First-principles data

wurtzite AlN with B on 25% of the cation sites, with the dopants filling whole columns along c, stress-free, Al36B12N48 cell by r²SCAN+rVV10 (remark: this method missed its lab check) → squared thickness-mode coupling factor k_t² 4.1 %
wurtzite-type AlN with scandium substituted on 37.5% of the cation sites, fully relaxed, single Al₃₀Sc₁₈N₄₈ SQS by PBEsol (remark: the same calculation in r2SCAN+rVV10 missed its lab check) → squared thickness-mode coupling factor k_t² 27.1 %
wurtzite-structure AlN containing 4.17 at.% gallium and 4.17 at.% yttrium relative to total cations, fully relaxed, single Al₄₄Ga₂Y₂N₄₈ SQS by r2SCAN (remark: the same calculation in r2SCAN+rVV10 missed its lab check) → squared thickness-mode coupling factor k_t² 6.8 %
wurtzite-type GaN with scandium substituted on 16.7% of the cation sites, (0001) film, in-plane biaxial strain 0%, a single quasi-random Ga₄₀Sc₈N₄₈ configuration by LDA (remark: not checked against measurements) → squared thickness-mode coupling factor k_t² 4.5 %
wurtzite GaN with B on 8.33% of the cation sites, (0001) film at +3% biaxial strain, one quasi-random Ga44B4N48 cell by PBEsol (remark: not checked against measurements) → squared thickness-mode coupling factor k_t² 3.1 %
wurtzite Al0.67Sc0.33N with Ca on 4.17% of the cation sites and O on 4.17% of the anion sites, stress-free, one quasi-random Al30Sc16Ca2N46O2 cell by r2SCAN (remark: the same calculation in r2SCAN+rVV10 missed its lab check) → squared thickness-mode coupling factor k_t² 24.8 %
wurtzite-type BeO with zinc substituted on 33.3% of the cation sites, fully relaxed, single Be₃₂Zn₁₆O₄₈ SQS by r2SCAN (remark: not checked against measurements) → squared thickness-mode coupling factor k_t² 1.3 %
wurtzite-structure GaN containing 16.7 at.% zinc and 8.33 at.% niobium relative to total cations, fully relaxed, single Ga₃₆Zn₈Nb₄N₄₈ SQS by r²SCAN+rVV10 (remark: not checked against measurements) → squared thickness-mode coupling factor k_t² 2.2 %
wurtzite-type Al₀.₇₅Sc₀.₂₅N with gallium substituted on 16.7% of the cation sites, fully relaxed, single Al₂₈Sc₁₂Ga₈N₄₈ SQS by LDA (remark: the same calculation in r2SCAN+rVV10 missed its lab check) → squared thickness-mode coupling factor k_t² 15.0 %
wurtzite-type Al₀.₇₅Sc₀.₂₅N with gallium substituted on 8.33% of the cation sites, (0001) film, in-plane biaxial strain -3%, a single quasi-random Al₃₂Sc₁₂Ga₄N₄₈ configuration by LDA (remark: the same calculation in r2SCAN+rVV10 missed its lab check) → squared thickness-mode coupling factor k_t² 5.9 %
wurtzite-type ZnO with calcium substituted on 8.33% of the cation sites, (0001) film, in-plane biaxial strain +2%, a single quasi-random Zn₄₄Ca₄O₄₈ configuration by r²SCAN+rVV10 (remark: not checked against measurements) → squared thickness-mode coupling factor k_t² 19.4 %
wurtzite-type GaN with lanthanum substituted on 33.3% of the cation sites, (0001) film, in-plane biaxial strain -3%, a single quasi-random Ga₃₂La₁₆N₄₈ configuration by PBEsol (remark: not checked against measurements; functionals disagree widely) → squared thickness-mode coupling factor k_t² 0.0 %
wurtzite-structure GaN containing 25 at.% magnesium and 8.33 at.% tungsten relative to total cations, fully relaxed, single Ga₃₂Mg₁₂W₄N₄₈ SQS by r²SCAN+rVV10 (remark: not checked against measurements) → squared thickness-mode coupling factor k_t² 3.4 %
wurtzite AlN with B on 16.7% of the cation sites, (0001) film at 0% biaxial strain, one quasi-random Al40B8N48 cell by LDA (remark: the same calculation in r2SCAN+rVV10 missed its lab check) → squared thickness-mode coupling factor k_t² 5.5 %
wurtzite-type ZnO with beryllium substituted on 50% of the cation sites, fully relaxed, single Zn₂₄Be₂₄O₄₈ SQS by LDA (remark: not checked against measurements; functionals disagree widely) → squared thickness-mode coupling factor k_t² 2.7 %
wurtzite-structure AlN containing 4.17 at.% calcium and 4.17 at.% silicon relative to total cations, fully relaxed, single Al₄₄Ca₂Si₂N₄₈ SQS by r²SCAN+rVV10 (remark: this method missed its lab check) → squared thickness-mode coupling factor k_t² 6.8 %
wurtzite-type Al₀.₆₇Sc₀.₃₃N with boron substituted on 16.7% of the cation sites, (0001) film, in-plane biaxial strain -2%, a single quasi-random Al₂₄Sc₁₆B₈N₄₈ configuration by r²SCAN+rVV10 (remark: this method missed its lab check) → squared thickness-mode coupling factor k_t² 8.4 %
wurtzite-type GaN with gadolinium substituted on 41.7% of the cation sites, fully relaxed, single Ga₂₈Gd₂₀N₄₈ SQS by r2SCAN (remark: not checked against measurements) → squared thickness-mode coupling factor k_t² 8.8 %
wurtzite-structure AlN containing 16.7 at.% zinc and 16.7 at.% zirconium relative to total cations, fully relaxed, single Al₃₂Zn₈Zr₈N₄₈ SQS by PBEsol (remark: the same calculation in r2SCAN+rVV10 missed its lab check) → squared thickness-mode coupling factor k_t² 13.4 %
wurtzite GaN with Li on 2.08% of the cation sites and Hf on 4.17% of the cation sites, stress-free, one quasi-random Ga45Hf2LiN48 cell by LDA (remark: not checked against measurements) → squared thickness-mode coupling factor k_t² 2.4 %
wurtzite-structure AlN containing 25 at.% calcium and 25 at.% titanium relative to total cations, fully relaxed, single Al₂₄Ca₁₂Ti₁₂N₄₈ SQS by r²SCAN+rVV10 (remark: this method missed its lab check) → squared thickness-mode coupling factor k_t² 12.3 %
wurtzite-structure AlN containing 6.25 at.% zinc and 2.08 at.% tungsten relative to total cations, fully relaxed, single Al₄₄Zn₃WN₄₈ SQS by PBEsol (remark: the same calculation in r2SCAN+rVV10 missed its lab check) → squared thickness-mode coupling factor k_t² 7.9 %
wurtzite-structure AlN containing 16.7 at.% magnesium and 16.7 at.% silicon relative to total cations, (0001) film, in-plane biaxial strain -2%, a single quasi-random Al₃₂Mg₈Si₈N₄₈ configuration by r²SCAN+rVV10 (remark: this method missed its lab check) → squared thickness-mode coupling factor k_t² 3.6 %
wurtzite-type AlN with yttrium substituted on 16.7% of the cation sites, (0001) film, in-plane biaxial strain +1%, a single quasi-random Al₄₀Y₈N₄₈ configuration by LDA (remark: the same calculation in r2SCAN+rVV10 missed its lab check) → squared thickness-mode coupling factor k_t² 14.6 %